DFT results

* dissociation of adsorbed cyclo[C(CH2)CCCHCH(O)] into cyclo[C(CH)CCCHCH(O)]* and H* on Ir(100): rev-vdW-DF2 C-H bond length in the transition state (breaking bond) 1.59 angstrom, imaginary frequency of the transition state (magnitude, rigid slab) 905 cm^-1, Q_ads^TS (Bader, net) -1.04 e, zero-point energy contribution to the forward activation barrier -0.16 eV